Crystal & Symmetry & System & Method & Remark & Result \\
\hline
orthorhombic VRh & Pmma & - & AM05 & - & electronic density of states near the Fermi level (within about 0.2 eV) 1.408 states/eV per atom; avg. Fermi velocity v$_{F}$ 2.802 10⁵ m/s \\
rhombohedral Sr$_{2}$MoRhO$_{6}$ & R-3 & - & GGA-PBEsol & - & electronic density of states near the Fermi level (within about 0.2 eV) 0.361 states/eV per atom \\
tetragonal Ti$_{4}$O$_{5}$ & I4/m & +2% biaxial strain in (100), no Poisson relaxation & GFN1-xTB (tight binding) & - & electronic density of states near the Fermi level (within about 0.2 eV) 2.422 states/eV per atom; ΔE vs. the undeformed cell 7.919 meV per atom; mean in-plane stress σ$_{∥}$ (positive = tensile) 5.341 GPa \\
monoclinic Pt$_{4}$Al$_{5}$In & Cm & - & HSE & - & electronic density of states near the Fermi level (within about 0.2 eV) 0.152 states/eV per atom \\
tetragonal Ag$_{2}$CuIn & P4/mmm & - & DFT-LDA & - & electronic density of states near the Fermi level (within about 0.2 eV) 0.296 states/eV per atom \\
tetragonal Zn$_{2}$LaSi$_{2}$ & P4/mmm & - & HSE12s & - & electronic density of states near the Fermi level (within about 0.2 eV) 0.241 states/eV per atom \\
Ti2MoGe2Si4 & C222 & -0.75% biaxial strain in the (100) plane & GGA-PBEsol & - & electronic density of states near the Fermi level (within about 0.2 eV) 0.293 states/eV per atom; ΔE vs. the undeformed cell 2.157 meV per atom; mean in-plane stress σ$_{∥}$ (positive = tensile) -3.295 GPa \\
TaCu5Al4 & P4/mmm & - & rMGGAC & - & electronic density of states near the Fermi level (within about 0.2 eV) 0.223 states/eV per atom \\
trigonal Nb$_{2}$Ru & P-3m1 & - & GGA-PBEsol & - & electronic density of states near the Fermi level (within about 0.2 eV) 0.480 states/eV per atom; isotropic shear modulus μ (Hill approximation) 96.49 GPa; isotropic Young's modulus in the Voigt–Reuss–Hill (VRH) scheme 254.7 GPa; elastic stiffness c11 354.9 GPa; elastic stiffness c12 164.9 GPa; elastic stiffness c13 184.6 GPa \\
cubic NiRhPdGa & F-43m & - & r²SCAN & - & electronic density of states near the Fermi level (within about 0.2 eV) 0.918 states/eV per atom; avg. Fermi velocity v$_{F}$ 2.001 10⁵ m/s; spin polarisation in the vicinity of the Fermi level -80.26 %; isotropic shear modulus μ (Hill approximation) 53.54 GPa; isotropic Young's modulus in the Voigt–Reuss–Hill (VRH) scheme 147.6 GPa; elastic stiffness c11 221.7 GPa \\
tetragonal Y$_{4}$AuHg & P4/mmm & - & SCAN+rVV10 & - & electronic density of states near the Fermi level (within about 0.2 eV) 1.578 states/eV per atom \\
NaCl-type indium(II) telluride & - & - & HSE & - & electronic density of states near the Fermi level (within about 0.2 eV) 0.431 states/eV per atom; avg. Fermi velocity v$_{F}$ 10.64 10⁵ m/s \\
tetragonal KBiRu$_{2}$O$_{6}$ & P4/mmm & - & WC & - & electronic density of states near the Fermi level (within about 0.2 eV) 0.503 states/eV per atom \\
orthorhombic Co$_{3}$Pt$_{2}$PdNi$_{2}$ & Pmmm & uniaxial strain ∥ [001]: +2.4%, transverse dimensions constant & DFT-LDA & - & electronic density of states near the Fermi level (within about 0.2 eV) 1.290 states/eV per atom; spin polarisation in the vicinity of the Fermi level -70.19 %; highest spin magnetic moment among all atomic sites 1.922 Bohr magnetons \\
rhombohedral HgBiAsSe & R3m & lattice parameters set to HgInAsSe values & GGA-PBEsol & - & electronic density of states near the Fermi level (within about 0.2 eV) 0.228 states/eV per atom; avg. Fermi velocity v$_{F}$ 3.313 10⁵ m/s \\
orthorhombic Ti$_{2}$TaIr & Ama2 & - & HSE & - & electronic density of states near the Fermi level (within about 0.2 eV) 0.521 states/eV per atom \\
Sc6Sn2S & P-3m1 & - & WC & - & electronic density of states near the Fermi level (within about 0.2 eV) 1.066 states/eV per atom \\
monoclinic Ni$_{3}$AlZn$_{2}$Ga & C2/m & (010) in-plane biaxial strain of -2.4% & mBEEF & - & electronic density of states near the Fermi level (within about 0.2 eV) 0.457 states/eV per atom \\
orthorhombic FeCo$_{2}$Pd$_{5}$ & Cmmm & - & HISS & - & electronic density of states near the Fermi level (within about 0.2 eV) 0.289 states/eV per atom; spin polarisation in the vicinity of the Fermi level -31.61 %; highest spin magnetic moment among all atomic sites 3.575 Bohr magnetons \\
tetragonal Cr$_{4}$Sn & I4/m & - & LAK & - & electronic density of states near the Fermi level (within about 0.2 eV) 0.471 states/eV per atom \\
MgCdSe2 & P4/mmm & - & WC & - & electronic density of states near the Fermi level (within about 0.2 eV) 0.137 states/eV per atom \\
trigonal WReS$_{2}$Se$_{2}$ & P3m1 & - & rev-vdW-DF2 & - & electronic density of states near the Fermi level (within about 0.2 eV) 0.529 states/eV per atom \\
monoclinic Rh$_{3}$ReAs$_{4}$ & Pm & (001) in-plane biaxial strain of +1% & GGA-PBEsol & - & electronic density of states near the Fermi level (within about 0.2 eV) 0.569 states/eV per atom; ΔE vs. the undeformed cell 2.617 meV per atom; mean in-plane stress σ$_{∥}$ (positive = tensile) 2.550 GPa \\
MnP-type PdSn & - & +0.8% axial strain in the [010] direction & SOGGA & - & electronic density of states near the Fermi level (within about 0.2 eV) 0.250 states/eV per atom \\
Hf2Zr6ON & Fm-3m & -0.5% uniaxial strain along [110] & AM05 & - & electronic density of states near the Fermi level (within about 0.2 eV) 0.787 states/eV per atom \\
cubic Cr$_{2}$Ir & Fd-3m & (001) in-plane biaxial strain of -0.5% & GGA-PBEsol & - & electronic density of states near the Fermi level (within about 0.2 eV) 0.758 states/eV per atom; ΔE vs. the undeformed cell 0.956 meV per atom; mean in-plane stress σ$_{∥}$ (positive = tensile) -2.602 GPa \\
cubic LuRuZn$_{4}$ & F-43m & - & GGA-PBEsol & doubtful: the average over energy may be far from the value at the Fermi level itself, and can even change the other way & electronic density of states near the Fermi level (within about 0.2 eV) 0.620 states/eV per atom \\
orthorhombic W$_{3}$MoSi$_{2}$ & Fmm2 & +1% axial strain in the [100] direction & r²SCAN & - & electronic density of states near the Fermi level (within about 0.2 eV) 0.590 states/eV per atom; ΔE vs. the undeformed cell 1.530 meV per atom; applied uniaxial stress (σ > 0 for tension) 3.295 GPa \\
monoclinic Y$_{3}$ScGeBiSe$_{2}$ & Pm & - & HSE & - & electronic density of states near the Fermi level (within about 0.2 eV) 0.247 states/eV per atom \\
tetragonal TiNbSn$_{2}$As$_{2}$ & P4mm & (001) in-plane biaxial strain of +1.5% & r²SCAN & - & electronic density of states near the Fermi level (within about 0.2 eV) 0.333 states/eV per atom; ΔE vs. the undeformed cell 7.172 meV per atom; mean in-plane stress σ$_{∥}$ (positive = tensile) 3.655 GPa \\
tetragonal BaPbTa$_{2}$O$_{6}$ & P4/mmm & (001) in-plane biaxial strain of +2% & HSE & - & electronic density of states near the Fermi level (within about 0.2 eV) 0.223 states/eV per atom \\
tetragonal VRe$_{7}$ & P4/mmm & - & OFR2 & - & electronic density of states near the Fermi level (within about 0.2 eV) 0.875 states/eV per atom \\